DFT results

crystal & space group & system & theory & quadrupole coupling constant C$_Q$(²⁷Al) [MHz] & net unpaired spin inside the atomic Voronoi polyhedron [electrons] \\
\hline
alpha-Al$_2$O$_3$ & #167 & substitutional Fe impurity at the Al site, charge +2, spin 3/2, about C3 symmetry, nucleus: Al with 6 O at 1.85 to 1.95 Å, 3.3 Å from the atom with the most spin, mean of 3 alike & r2SCAN on HSE06 geometries & 3.47 & 0.003 \\